compound; space group; method; average volume per atom [Å^3/atom]
SnIn2O4; P21/c, #14; r²SCAN+rVV10; 14.9